Calculated properties

According to r2SCAN, Bi3SnTa3WO16 (P-1) has a V/N of 13.9 A^3/atom.